tin niobate in C2/c, [100] axis strained uniaxially by -2.4% | MS-PBEl | calculated lowest direct bandgap 1.907 eV
SnHf2S5Te in P1 | rVV10 | lowest zone-centre optic mode frequency (negative when imaginary) 42.09 cm^-1
CdSr2O2ClBr in I4mm | MACE-MPA-0 (machine-learned potential) | formation enthalpy -2.16 eV per atom
AlPO2S2 in P1 | DD-RSH-CAM | calculated lowest direct bandgap 6.322 eV
ordered Hg0.5Zn0.5SnAs2 in I-4 | DFT-PBEsol | lowest zone-centre optic mode frequency (negative when imaginary) 37.40 cm^-1
Cu4TiSc3 in P4/mmm | DFT-PBEsol (remark: without LO-TO splitting) | highest optical phonon frequency at Γ 246 cm^-1
YCsTe2 in R3m | DFT-HSE06 | calculated lowest direct bandgap 2.576 eV
PtLaSi in I4_1md, biaxially strained by -0.5% in the (001) plane | DFT-r2SCAN | strain along the (001) plane normal 0.470 %
ZnBaSi in P-6m2 | DFT-PBEsol | θD from the mean sound velocity 287.1 K
Al7Cu2 in P-31m | DFT-r2SCAN | ρph(300 K) along c 5.732 uOhm cm | electronic mean free path at T = 300 K 15.41 nm
Ir6RuV in P4/mmm | AM05 | electronic density of states near the Fermi level (within about 0.2 eV) 0.859 states/eV per atom
AlPt2Mg in P4/mmm | DFT-HSE06 (remark: without LO-TO splitting) | highest optical phonon frequency at Γ 360 cm^-1
ordered Ba0.5Sr0.5HfO3 in Imm2 | LMBJ | calculated lowest direct bandgap 5.525 eV
zinc(II) selenide in P6_222 | r2SCAN+D3(BJ) | density ρ 5.923 g/cm^3 | avg. NN distance rNN 2.479 Å | lattice constant a 3.938 Å | c-axis length 9.041 Å | mean Zn-site bond distance (CN = 2) 2.479 Å [experimental value: ZnSe (F-43m): density = 5.263 g/cm³]
ordered Ga0.2In0.8P0.4As0.6 in Imm2, biaxially strained by +3% in the (001) plane | SevenNet-l3i5+D3(BJ) (machine-learned potential) | elastic strain energy 12.33 meV/atom | avg. in-plane stress (+ = tension) 2.429 GPa
Ca2PtSe in P4/mmm | DFT-PBEsol | Hill shear modulus 28.24 GPa | Hill Young's modulus EH 72.36 GPa | second-order elastic constant C11 90.63 GPa | second-order elastic constant C12 54.80 GPa | second-order elastic constant C13 20.56 GPa